Relaxed structures from a DFT study of the gas-phase ligand exchange Sc(C2H5)Br2 + Zn(C2H5)2 → Sc(C2H5)2Br + Zn(C2H5)Br

They can include metastable forms and fragments. Learned potentials proposed many of the starting structures.

The reactants' complex (2 Br, 6 C, 15 H, 1 Sc and 1 Zn atoms, singlet), relaxed in ωB97X-D3(BJ):
25
pbc="F F F"
Sc 1.447 0.943 0.722
Br 1.539 0.606 -1.766
Br 2.934 1.817 2.51
C -0.544 1.904 0.738
H -1.627 1.962 0.551
H -0.457 1.864 1.847
C 0.145 3.162 0.196
H -0.071 4.06 0.795
H 1.263 3.123 0.192
H -0.134 3.341 -0.851
Zn -0.736 -0.028 -0.331
C 0.622 -1.041 1.177
H -0.126 -1.835 1.039
H 0.52 -0.727 2.239
C 2.027 -1.593 0.915
H 2.06 -2.152 -0.029
H 2.829 -0.817 0.818
H 2.4 -2.228 1.733
C -2.162 -0.925 -1.345
H -2.52 -0.251 -2.144
H -3.035 -1.099 -0.691
C -1.692 -2.253 -1.957
H -0.838 -2.106 -2.64
H -2.485 -2.76 -2.536
H -1.359 -2.967 -1.183
